Within LAK on r²SCAN geometries, an O atom (bonded to 1 In, 1 Ga and 1 Zn; 3.40 Å from the defect) at an O vacancy (charge 0; the missing O was bonded to 2 In and 1 Zn; nearest metals In at 1.8 Å, Zn at 2.1 Å, In at 2.5 Å, Ga at 3.1 Å and Ga at 3.6 Å) in low-density amorphous InGaZnO<sub>4</sub> (5.24 g/cm³) (remark: such values missed their lab check; a learned potential made the glass) is found to have a C_Q(¹⁷O) of -3.69 MHz.